## CsRbAuF6 in Cm, +2% biaxial strain in the (010) plane
HSE06 results
calculated band gap: 0.00 eV

## MgZn3STeSe2 in Pmm2
MGGAC results
CBM effective mass: 0.20 mₑ

## MgRhZn in I4mm
PET-OMAD-S (machine-learned potential) results
volume: 14.7 Å³ per atom

## SrZn2Al2 in Fmmm
r²SCAN results
density of states N(E) averaged over approximately E_F ± 0.4 eV: 0.360 states/eV per atom

## Au3CuAg2 in C2/m, under uniaxial strain of +1.5% in the [010] direction
WC results
density of states N(E) averaged over approximately E_F ± 0.2 eV: 0.274 states/eV per atom

## Ca2CuGa in Fm-3m
WC results
formation enthalpy: -0.23 eV atom⁻¹

## Sc3AgAl2 in P4/mmm
HSE06 results
formation enthalpy: -0.43 eV atom⁻¹

## F in Cmce, external pressure of 1 GPa
rVV10 results
volume: 12.3 Å³ per atom

## Sc3Y2Al2N7 in R-3m
PET-OMat-S (machine-learned potential) results
bulk modulus B: 188 GPa

## Lu4N3 in I4/mmm
HSE06 results
formation enthalpy: -1.54 eV atom⁻¹

## Fe5Al4Si in P4/mmm, -1.5% isotropic strain within the (110) plane
HSE06 results
remark: doubtful: it relaxed to a cell whose proportions differ from the given one's by over 8%
total magnetic moment per atom: 0.53 μB per atom

## B19 MoPt, under uniaxial strain of -1% in the [001] direction
MEAM (force field) results
remark: without LO-TO splitting
maximum zone-center phonon frequency (no LO-TO splitting): 341 cm^-1